Simulation summary

clean Cu(100), ordered monolayer of the sulfonic acid C12H26O3S (R-SO3H → RSO3* + ½ H2, R = dodecyl), coverage 5.26 molecules nm⁻², 2 per surface cell / r2SCAN+rVV10 on rev-vdW-DF2 geometries (remark: this kind of calculation missed its lab check; such changes were mostly too negative) / change in work function on coating: -0.59 eV
clean Al(111), ordered monolayer of the carboxylic acid C11H5F17O2 (R-COOH → RCOO* + ½ H2, R = 1H,1H,2H,2H-perfluorodecyl), coverage 3.63 molecules nm⁻², 1 per surface cell / optB88-vdW on rev-vdW-DF2 geometries (remark: this kind of calculation missed its lab check; such changes were mostly too negative; noisy by about 0.05 eV; a thicker slab binds a little more weakly) / change in work function on coating: 0.49 eV
(-111) face of bare monoclinic ZrO2, ordered monolayer of the phosphonic acid C7H9O3P (R-PO(OH)2 → RPO3H* + H*, R = benzyl, H* on a surface anion), coverage 4.51 molecules nm⁻², 2 per surface cell / rev-vdW-DF2 (remark: this kind of calculation missed its lab check; such changes were mostly too negative; a proton has passed between the heads, so the equation gives their average form) / change in work function on coating (the step in the vacuum level, with no band bending): -0.84 eV
clean Ta(110), ordered monolayer of the carboxylic acid C3H6O2 (R-COOH → RCOO* + ½ H2, R = ethyl), coverage 5.21 molecules nm⁻², 2 per surface cell / r2SCAN+rVV10 on rev-vdW-DF2 geometries (remark: this kind of calculation missed its lab check; such changes were mostly too negative; a carboxylate has bent over, and binds through its carbon too) / change in work function on coating: -1.44 eV
adsorbate-free rutile-type TiO2(110), ordered monolayer of the alcohol C12H26O (R-OH → RO* + H*, R = dodecyl, H* on a surface anion), coverage 5.23 molecules nm⁻², 2 per surface cell / r2SCAN+rVV10 on rev-vdW-DF2 geometries (remark: this kind of calculation missed its lab check; sensitive to the slab's thickness; such changes were mostly too negative; not every molecule is bonded to the surface; protons moved, so the layer isn't quite the equation's product) / change in work function on coating (the step in the vacuum level, with no band bending): -1.65 eV
bare (100)-oriented TiC surface, ordered monolayer of the thiol C8H18S (R-SH → RS* + ½ H2, R = octyl), coverage 3.57 molecules nm⁻², 1 per surface cell / optB88-vdW on rev-vdW-DF2 geometries (remark: this kind of calculation missed its lab check; such changes were mostly too negative; noisy by about 0.05 eV) / change in work function on coating: -1.78 eV
bare (10-10)-oriented GaN surface, ordered monolayer of the phosphonic acid C6H2F5O3P (R-PO(OH)2 → RPO3H* + H*, R = pentafluorophenyl, H* on a surface anion), coverage 4.06 molecules nm⁻², 2 per surface cell / optB88-vdW on rev-vdW-DF2 geometries (remark: this kind of calculation missed its lab check; such changes were mostly too negative; protons moved, so the layer isn't quite the equation's product) / change in work function on coating (the step in the vacuum level, with no band bending): 1.73 eV
Si(111), with one OH on each top Si atom, ordered monolayer of the aminosilane C14H16F17NSi (O-H* + R-SiMe2(NMe2) → O-SiMe2R* + HNMe2, R = 1H,1H,2H,2H-perfluorodecyl), coverage 3.13 molecules nm⁻², 2 per surface cell / rev-vdW-DF2 (remark: this kind of calculation missed its lab check; such changes were mostly too negative) / change in work function on coating (the step in the vacuum level, with no band bending): 0.74 eV
bare Rh(111), ordered monolayer of the amine C18H39N (R-NH2 → RNH2*, R = octadecyl), 5.36 molecules per nm², 1 per cell / rev-vdW-DF2 (remark: this kind of calculation missed its lab check; such changes were mostly too negative) / change in work function on coating: -3.38 eV
bare WC(0001), ending in W, ordered monolayer of the amine C18H39N (R-NH2 → RNH2*, R = octadecyl), coverage 5.47 molecules nm⁻², 2 per surface cell / rev-vdW-DF2 (remark: this kind of calculation missed its lab check; such changes were mostly too negative) / change in work function on coating: -3.06 eV
clean Ag(111), ordered monolayer of the alcohol C4H10O (R-OH → RO* + ½ H2, R = butyl), coverage 5.56 molecules nm⁻², 2 per surface cell / rev-vdW-DF2 (remark: this kind of calculation missed its lab check; such changes were mostly too negative) / change in work function on coating: -0.71 eV
clean W(110), ordered monolayer of the phosphonic acid C6H2F5O3P (R-PO(OH)2 → RPO3H* + ½ H2, R = pentafluorophenyl), coverage 3.54 molecules nm⁻², 2 per surface cell / rev-vdW-DF2 (remark: this kind of calculation missed its lab check; such changes were mostly too negative) / change in work function on coating: -1.17 eV
hydroxylated wurtzite ZnO(0001), with 5.6 bridging OH per nm², ordered monolayer of the aminosilane C14H16F17NSi (O-H* + R-SiMe2(NMe2) → O-SiMe2R* + HNMe2, R = 1H,1H,2H,2H-perfluorodecyl), coverage 2.22 molecules nm⁻², 2 per surface cell / BEEF-vdW on rev-vdW-DF2 geometries (remark: this kind of calculation missed its lab check; the polar slab has an unscreened field; such changes were mostly too negative) / change in work function on coating (the step in the vacuum level, with no band bending): 1.32 eV
bare AlN(10-10), ordered monolayer of the phosphonic acid C6H7O3P (R-PO(OH)2 → RPO3H* + H*, R = phenyl, H* on a surface anion), 2.59 molecules per nm², 2 per cell / optB88-vdW on rev-vdW-DF2 geometries (remark: this kind of calculation missed its lab check; such changes were mostly too negative; protons moved, so the layer isn't quite the equation's product) / change in work function on coating (the step in the vacuum level, with no band bending): 0.58 eV
adsorbate-free rutile-type SnO2(110), ordered monolayer of the carboxylic acid C12H24O3 (R-COOH → RCOO* + H*, R = 11-hydroxyundecyl, H* on a surface anion), coverage 3.11 molecules nm⁻², 2 per surface cell / BEEF-vdW on rev-vdW-DF2 geometries (remark: this kind of calculation missed its lab check; sensitive to the slab's thickness; such changes were mostly too negative) / change in work function on coating (the step in the vacuum level, with no band bending): -2.43 eV
bare Pt(111), ordered monolayer of the alkyne C14H26 (R-C≡CH → RCC* + ½ H2, R = dodecyl), 3.75 molecules per nm², 1 per cell / rev-vdW-DF2 (remark: this kind of calculation missed its lab check; such changes were mostly too negative) / change in work function on coating: -2.36 eV